| Compound | Symmetry | Functional | Remark | net magnetization [μ_B/atom] |
|---|---|---|---|---|
| LuRuZn2 intermetallic | Fm-3m, cubic | r²SCAN | - | 0.00 |
| hafnium molybdenum nitride (HfMo3N4) | P-3m1, trigonal | GGA-PBE | - | 0.00 |
| lead zinc telluride (PbZnTe2) | P3m1, trigonal | r²SCAN | - | 0.00 |
| Cu2ZnTiS4 | P-42m | r²SCAN+rVV10 | - | 0.00 |
| ZrNBr | P4/mmm | r²SCAN+rVV10 | - | 0.00 |
| Sr(BH4)2 | R-3, rhombohedral | r²SCAN | - | 0.00 |
| AlPN2 | P21 | r²SCAN | - | 0.00 |
| MgPd6BSb | F-43m, cubic | r²SCAN | - | 0.00 |
| Tl2(C3H6)(B12H12) | R3, rhombohedral | r²SCAN+rVV10 | - | 0.00 |
| CaCu5-type YNi5 | - | r²SCAN+rVV10 | - | 0.31 |
| FeSi4P4 | P1, triclinic | r²SCAN | - | 0.00 |
| Pb2DySbO6 | R-3, rhombohedral | r²SCAN | 4f moments left out | 0.00 |